First-principles data

PBEsol predicts that ScHf4Tl5 in P4/mmm has a density of 13.75 g/cm³, a mean distance to the nearest neighbour of 3.100 Å, a lattice constant a of 3.155 Å, a lattice constant c of 21.60 Å and a mean distance from the Hf site to its 12 nearest neighbours of 3.123 Å.

HSE06+D3 gives C2H8CdI2N4Te2 in P21/c a density of 3.361 g/cm³, a mean distance to the nearest neighbour of 1.437 Å, a lattice constant a of 10.83 Å, a lattice constant b of 8.060 Å, a lattice constant c of 16.08 Å and a β of the conventional cell of 92.83 °.

rVV10 predicts that C6H12N4O8Ge in P-1 has a density of 1.833 g/cm³, a mean distance to the nearest neighbour of 1.176 Å, a lattice constant b of 7.348 Å, a lattice constant c of 12.40 Å and a mean distance from the Ge site to its 4 nearest neighbours of 1.984 Å.

HSE06 gives Ca2SiS4 (calcium thiosilicate) in P21/m a density of 2.505 g/cm³, a mean distance to the nearest neighbour of 2.316 Å, a lattice constant a of 6.449 Å, a lattice constant b of 6.601 Å, a lattice constant c of 7.727 Å and a β of the conventional cell of 107.6 °.

PBEsol gives Pt3CuCo4 in Cm a density of 14.66 g/cm³, a mean distance to the nearest neighbour of 2.439 Å, a lattice constant a of 5.216 Å, a lattice constant b of 7.973 Å, a lattice constant c of 4.995 Å and a β of the conventional cell of 105.3 °.

r²SCAN gives SrCoMgGa2 in P4/mmm a density of 5.026 g/cm³, a mean distance to the nearest neighbour of 2.522 Å, a lattice constant a of 4.631 Å, a lattice constant c of 4.781 Å and a mean distance from the Mg site to its 2 nearest neighbours of 2.391 Å.

PBEsol predicts that PuB12 (plutonium dodecaboride) in Fm-3m (+3% uniaxial strain along [001]) has a density of 5.971 g/cm³, a mean distance to the nearest neighbour of 1.789 Å, a shortest distance from B to its first shell of neighbours of 1.706 Å, a longest distance from B to its first shell of neighbours of 1.791 Å and a mean transverse strain of -0.534 %. As measured, unstrained PuB12 (fcc, Fm-3m) has a density of 5.842 g/cm³.

r²SCAN+D3(BJ) gives AuNCO in R-3 a density of 5.727 g/cm³, a mean distance to the nearest neighbour of 1.411 Å, a lattice constant a of 16.17 Å, a lattice constant c of 5.506 Å and a mean distance from the Au site to its 2 nearest neighbours of 2.062 Å.

r²SCAN gives CdIrF6 in R-3 a density of 6.223 g/cm³, a mean distance to the nearest neighbour of 1.979 Å, a lattice constant a of 5.143 Å, a lattice constant c of 14.63 Å and a mean distance from the Cd site to its 6 nearest neighbours of 2.233 Å.

r²SCAN predicts that Zn3Ni2Ta in P4/mmm has a density of 10.57 g/cm³, a mean distance to the nearest neighbour of 2.522 Å, a lattice constant a of 2.845 Å, a lattice constant c of 9.601 Å and a mean distance from the Ta site to its 12 nearest neighbours of 2.809 Å.

r²SCAN+rVV10 gives SbI3 (antimony triiodide) in C2/m a density of 5.037 g/cm³, a mean distance to the nearest neighbour of 3.025 Å, a lattice constant a of 7.411 Å, a lattice constant b of 12.85 Å, a lattice constant c of 7.379 Å and a β of the conventional cell of 109.4 °. When SbI3 (hexagonal, R-3) is measured, the density is 4.917 g/cm³ (290 K).

r²SCAN gives MoO2 (molybdenum dioxide) in Pa-3 a density of 6.776 g/cm³, a mean distance to the nearest neighbour of 2.046 Å, a lattice constant a of 5.006 Å and a mean distance from the Mo site to its 6 nearest neighbours of 2.046 Å. In experiments on MoO2 (distorted rutile, P21/c), the density is 6.47 g/cm³.